Simulation summary

| compound | system | functional | remark | net Rh growth per cycle (100 °C) [atoms/nm²] | net Rh growth per cycle (200 °C) [atoms/nm²] |
|---|---|---|---|---|---|
| thermal ALD of Rh on Rh(111) using Rh(CH₂CHCH₂)(CO)₂ and (CH₃)₂NNH₂ | doses: 10 Pa for 2 s then 100 Pa for 10 s, with 5 s purges | a mean-field microkinetic model on r²SCAN+rVV10//rev-vdW-DF2 (worse than guessing on published processes) | this model missed its lab check; the model has no sink for the precursor's carbon, so any that stays limits growth; the slab's lower magnetic state isn't used; no growth of Rh, with solid C favoured; that may be false, as this functional puts deposition too far uphill; not yet steady | 0.00 | 0.079 |